First-principles data

[DFT (LDA)] polar orthorhombic (Pca21) ZrO₂ with In on 12.5% of the cation sites and Nb on 12.5% of the cation sites, unstressed, a single quasi-random Zr₂₄In₄Nb₄O₆₄ supercell, uniform P reversal in which polar and spacer layers trade places (remark: the same calculation in r2SCAN+rVV10 missed its lab check; real films switch at far lower fields): intrinsic coercive field from the path's steepest slope (forward) = 9.6 MV/cm, intrinsic coercive field from the path's steepest slope (backward) = 9.7 MV/cm
[DFT (LDA)] Pca2₁ ZrO₂ with 6.25% Sc on cation sites, compensated by vacancies on 1.56% of O sites, (111) layer under equibiaxial strain of -3%, one Zr₃₀Sc₂O₆₃ special quasi-random cell, domain-wall-free switching with interchange of spacer and polar sublayers (remark: the same calculation in r2SCAN+rVV10 missed its lab check; real films switch at far lower fields): intrinsic coercive field from the path's steepest slope (forward) = 14.1 MV/cm, intrinsic coercive field from the path's steepest slope (backward) = 11.1 MV/cm
[r2SCAN+rVV10] wurtzite Zn₀.₆₇Mg₀.₃₃O with 2.08% uncompensated vacancies on the oxygen sublattice, stress-free, single Zn₃₂Mg₁₆O₄₇ special quasirandom structure, collective polarization reversal through the hexagonal-BN-like intermediate (remark: this method missed its lab check; real films switch at far lower fields): intrinsic coercive field from the path's steepest slope (forward) = 12.1 MV/cm, intrinsic coercive field from the path's steepest slope (backward) = 12.1 MV/cm
[DFT (r2SCAN)] polar orthorhombic (space group No. 29) ZrO₂ with Sn on 3.12% of cation sites and uncompensated V_O on 3.12% of the O sublattice, zero external stress, single Zr₃₁SnO₆₂ SQS cell, concerted ferroelectric switching by O migration across the cation layers via Pbcm (remark: the same calculation in r2SCAN+rVV10 missed its lab check; real films switch at far lower fields): intrinsic coercive field from the path's steepest slope (forward) = 13.5 MV/cm, intrinsic coercive field from the path's steepest slope (backward) = 12.1 MV/cm
[DFT (r2SCAN)] polar orthorhombic (Pca21) ZrO₂ with Sn on 25% of the cation sites, unstressed, a single quasi-random Zr₂₄Sn₈O₆₄ supercell, uniform P reversal in which polar and spacer layers trade places (remark: the same calculation in r2SCAN+rVV10 missed its lab check; real films switch at far lower fields): intrinsic coercive field from the path's steepest slope (forward) = 5.6 MV/cm, intrinsic coercive field from the path's steepest slope (backward) = 5.4 MV/cm
[DFT (r2SCAN)] Pca2₁ ZrO₂ with 6.25% Cd on cation sites, compensated by vacancies on 3.12% of O sites, zero external stress, single Zr₃₀Cd₂O₆₂ SQS cell, concerted ferroelectric switching by O migration across the cation layers via Pbcm (remark: the same calculation in r2SCAN+rVV10 missed its lab check; real films switch at far lower fields): intrinsic coercive field from the path's steepest slope (forward) = 16.0 MV/cm, intrinsic coercive field from the path's steepest slope (backward) = 15.9 MV/cm
[DFT (r2SCAN)] polar orthorhombic (Pca21) HfO2 with Sc on 3.12% of the cation sites and Ta on 3.12% of the cation sites, stress-free, one quasi-random Hf30ScTaO64 cell, uniform polarization reversal with oxygen crossing the cation planes, through Pbcm (remark: the same calculation in r2SCAN+rVV10 missed its lab check; real films switch at far lower fields): intrinsic coercive field from the path's steepest slope (forward) = 18.5 MV/cm, intrinsic coercive field from the path's steepest slope (backward) = 18.5 MV/cm
[DFT (LDA)] polar orthorhombic (Pca21) ZrO₂ with Y on 6.25% of the cation sites and Nb on 6.25% of the cation sites, (001) layer under equibiaxial strain of 0%, one Zr₂₈Y₂Nb₂O₆₄ special quasi-random cell, domain-wall-free switching with interchange of spacer and polar sublayers (remark: the same calculation in r2SCAN+rVV10 missed its lab check; real films switch at far lower fields): intrinsic coercive field from the path's steepest slope (forward) = 8.4 MV/cm, intrinsic coercive field from the path's steepest slope (backward) = 9.5 MV/cm
[DFT-PBEsol] wurtzite Ga0.75Sc0.25N with Y on 12.5% of the cation sites, stress-free, one quasi-random Ga30Sc12Y6N48 cell, uniform polarization reversal through the layered hexagonal structure (remark: the same calculation in r2SCAN+rVV10 missed its lab check; real films switch at far lower fields): intrinsic coercive field from the path's steepest slope (forward) = 16.0 MV/cm, intrinsic coercive field from the path's steepest slope (backward) = 16.3 MV/cm
[DFT-PBEsol] La-doped wurtzite AlN with La on 8.33% of cation sites, (0001) film with εxx = εyy = +3% in the film plane, one Al₄₄La₄N₄₈ SQS supercell, all dipoles reversed together via the layered hexagonal structure (remark: the same calculation in r2SCAN+rVV10 missed its lab check; real films switch at far lower fields): intrinsic coercive field from the path's steepest slope (forward) = 21.6 MV/cm, intrinsic coercive field from the path's steepest slope (backward) = 21.0 MV/cm
[DFT (LDA)] wurtzite AlN with Sc on 25% of the cation sites, with the dopants filling whole columns along c, stress-free, Al36Sc12N48 cell, uniform polarization reversal through the layered hexagonal structure (remark: the same calculation in r2SCAN+rVV10 missed its lab check; real films switch at far lower fields): intrinsic coercive field from the path's steepest slope (forward) = 15.6 MV/cm, intrinsic coercive field from the path's steepest slope (backward) = 15.5 MV/cm
[DFT-PBEsol] polar orthorhombic (Pca21) HfO₂ with Ti on 6.25% of the cation sites, (001) film, -2% biaxial strain, Hf₃₀Ti₂O₆₄ SQS cell, homogeneous polarization switching via Pbcm with O crossing the cation planes (remark: the same calculation in r2SCAN+rVV10 missed its lab check; real films switch at far lower fields): intrinsic coercive field from the path's steepest slope (forward) = 19.7 MV/cm, intrinsic coercive field from the path's steepest slope (backward) = 19.4 MV/cm
[r2SCAN+rVV10] wz-AlN:B (8.33 at.% of cations) with B in unbroken [0001] columns, stress: 0, cell: Al₄₄B₄N₄₈, polarization switching: homogeneous, path: via layered hexagonal (remark: this method missed its lab check; real films switch at far lower fields): intrinsic coercive field from the path's steepest slope (forward) = 36.9 MV/cm, intrinsic coercive field from the path's steepest slope (backward) = 36.9 MV/cm
[DFT (LDA)] polar orthorhombic (Pca21) HfO2 with Mn on 3.12% of the cation sites and compensating vacancies on 1.56% of the O sites, stress-free, one quasi-random Hf31MnO63 cell, uniform polarization reversal with oxygen crossing the cation planes, through Pbcm (remark: the same calculation in r2SCAN+rVV10 missed its lab check; real films switch at far lower fields): intrinsic coercive field from the path's steepest slope (forward) = 17.7 MV/cm, intrinsic coercive field from the path's steepest slope (backward) = 17.7 MV/cm
[DFT (LDA)] Gd-doped wurtzite Al₀.₇₅Sc₀.₂₅N with Gd on 12.5% of cation sites, stress-free, single Al₃₀Sc₁₂Gd₆N₄₈ special quasirandom structure, collective polarization reversal through the hexagonal-BN-like intermediate (remark: the same calculation in r2SCAN+rVV10 missed its lab check; real films switch at far lower fields): intrinsic coercive field from the path's steepest slope (forward) = 12.4 MV/cm, intrinsic coercive field from the path's steepest slope (backward) = 12.8 MV/cm
[r2SCAN+rVV10] polar orthorhombic (Pca21) HfO₂ with Ce on 9.38% of the cation sites, stress-free, single Hf₂₉Ce₃O₆₄ special quasirandom structure, collective polarization reversal through the nonpolar tetragonal intermediate (remark: this method missed its lab check; real films switch at far lower fields): intrinsic coercive field from the path's steepest slope (forward) = 15.7 MV/cm, intrinsic coercive field from the path's steepest slope (backward) = 14.7 MV/cm
[DFT (r2SCAN)] wurtzite Ga0.75Sc0.25N with La on 2.08% of the cation sites, stress-free, one quasi-random Ga35Sc12LaN48 cell, uniform polarization reversal through the layered hexagonal structure (remark: the same calculation in r2SCAN+rVV10 missed its lab check; real films switch at far lower fields): intrinsic coercive field from the path's steepest slope (forward) = 26.6 MV/cm, intrinsic coercive field from the path's steepest slope (backward) = 26.9 MV/cm
[DFT (r2SCAN)] Pca2₁ Hf₀.₅Zr₀.₅O₂ with 6.25% La on cation sites, compensated by vacancies on 1.56% of O sites, (111) film, +1% biaxial strain, Hf₁₅Zr₁₅La₂O₆₃ SQS cell, homogeneous polarization switching via Pbcm with O crossing the cation planes (remark: the same calculation in r2SCAN+rVV10 missed its lab check; real films switch at far lower fields): intrinsic coercive field from the path's steepest slope (forward) = 17.6 MV/cm, intrinsic coercive field from the path's steepest slope (backward) = 16.5 MV/cm
[DFT-PBEsol] HfO₂ (polar orthorhombic, Pca2_1) with Ce on 12.5% of cation sites, dopants filling adjacent cation planes in turn, the planes perpendicular to the orthorhombic c axis of the polar phase, Hf₂₈Ce₄O₆₄ cell at zero stress, coherent polarization reversal in which polar layers become spacers and vice versa (remark: the same calculation in r2SCAN+rVV10 missed its lab check; another path to the same state is lower; real films switch at far lower fields): intrinsic coercive field from the path's steepest slope (forward) = 13.8 MV/cm, intrinsic coercive field from the path's steepest slope (backward) = 13.8 MV/cm
[DFT (LDA)] polar orthorhombic (Pca21) Hf₀.₅Zr₀.₅O₂ with Ti on 6.25% of the cation sites, (001) film, +2% biaxial strain, Hf₁₅Zr₁₅Ti₂O₆₄ SQS cell, homogeneous polarization switching via Pbcm with O crossing the cation planes (remark: the same calculation in r2SCAN+rVV10 missed its lab check; real films switch at far lower fields): intrinsic coercive field from the path's steepest slope (forward) = 14.6 MV/cm, intrinsic coercive field from the path's steepest slope (backward) = 14.7 MV/cm
[DFT (LDA)] o-Hf₀.₅Zr₀.₅O₂ (Pca2₁, polar) with 1.56% of O sites vacant and uncompensated, zero external stress, single Hf₁₆Zr₁₆O₆₃ SQS cell, concerted ferroelectric switching by O migration across the cation layers via Pbcm (remark: the same calculation in r2SCAN+rVV10 missed its lab check; real films switch at far lower fields): intrinsic coercive field from the path's steepest slope (forward) = 15.3 MV/cm, intrinsic coercive field from the path's steepest slope (backward) = 15.2 MV/cm
[DFT (r2SCAN)] polar orthorhombic (Pca21) ZrO₂ with Ga on 3.12% of the cation sites and Ta on 3.12% of the cation sites, zero external stress, single Zr₃₀GaTaO₆₄ SQS cell, concerted ferroelectric switching by O migration across the cation layers via Pbcm (remark: the same calculation in r2SCAN+rVV10 missed its lab check; real films switch at far lower fields): intrinsic coercive field from the path's steepest slope (forward) = 13.4 MV/cm, intrinsic coercive field from the path's steepest slope (backward) = 13.3 MV/cm
[DFT (r2SCAN)] polar orthorhombic (Pca21) HfO₂ with Lu on 12.5% of the cation sites and Ta on 12.5% of the cation sites, zero external stress, single Hf₂₄Lu₄Ta₄O₆₄ SQS cell, concerted ferroelectric switching by O migration across the cation layers via Pbcm (remark: the same calculation in r2SCAN+rVV10 missed its lab check; real films switch at far lower fields): intrinsic coercive field from the path's steepest slope (forward) = 18.7 MV/cm, intrinsic coercive field from the path's steepest slope (backward) = 19.2 MV/cm
[DFT-PBEsol] polar orthorhombic (Pca21) Hf₀.₅Zr₀.₅O₂ with Al on 3.12% of the cation sites and Ta on 3.12% of the cation sites, stress-free, single Hf₁₅Zr₁₅AlTaO₆₄ special quasirandom structure, collective polarization reversal through the nonpolar tetragonal intermediate (remark: the same calculation in r2SCAN+rVV10 missed its lab check; real films switch at far lower fields): intrinsic coercive field from the path's steepest slope (forward) = 13.1 MV/cm, intrinsic coercive field from the path's steepest slope (backward) = 11.9 MV/cm